First-principles data

| formula | symmetry | case | method | remark | tensile surface stress averaged over directions [N/m] |
|---|---|---|---|---|---|
| CaCuAs | P63/mmc | (10-11) surface, ending in half a plane of Ca over Cu | r2SCAN | - | -0.2 |
| Mn$_{2}$Ga$_{5}$ | P4/mbm | (110) facet, terminated by MnGa$_{2}$ over 2 Ga | r2SCAN | - | 0.9 |
| Na2Pr4O2Cl9 | P21/m | (100) surface, ending in 4 Cl over 2 Na | r2SCAN | 4f levels left out | 0.4 |
| Sc$_{2}$Mg$_{2}$PdPt$_{2}$Zn | P-4m2 | (112) facet, terminated by Sc$_{2}$Mg$_{2}$PdPt$_{2}$Zn over Sc$_{2}$Mg$_{2}$PdPt$_{2}$Zn | r2SCAN | - | 1.6 |